{"formula": "monoclinic HfO₂", "sg": "P2₁/c, monoclinic", "case": "Ba-on-Hf substitution paired with a Ti-on-Hf substitution, charge -2, atom: Ti with 6 O at 1.76 to 2.16 Å, part of the defect", "xc": "PBEsol ΔSCF on r2SCAN geometries", "remark": "such values missed their lab check, which had only other elements", "core-level Ti 2p binding-energy shift (relative to Ti on Hf's site at charge 0) [eV]": -0.78}